DFT results

## trigonal Li2Si3B2O10 (space group P3_121)
DFT-r2SCAN results
magnetic moment: 0.00 μ_B/atom

## rhombohedral SrPtF6 (strontium platinum fluoride) (space group R-3)
DFT-r2SCAN results
magnetic moment: 0.00 μ_B/atom

## hexagonal intermetallic LiCuAl (space group P-62m)
DFT-r2SCAN results
magnetic moment: 0.00 μ_B/atom

## KNH2 (space group P21/m)
r2SCAN+rVV10 results
magnetic moment: 0.00 μ_B/atom

## Li2HgGeTe4 (space group I-42m)
r2SCAN+rVV10 results
magnetic moment: 0.00 μ_B/atom

## monoclinic niobium(V) oxide (space group P2/m)
DFT-HSE06 results
magnetic moment: 0.00 μ_B/atom

## Th3Pt4 (space group I-43d)
DFT-r2SCAN results
magnetic moment: 0.00 μ_B/atom

## Na2ZrF6 (space group P-31m)
DFT-r2SCAN results
magnetic moment: 0.00 μ_B/atom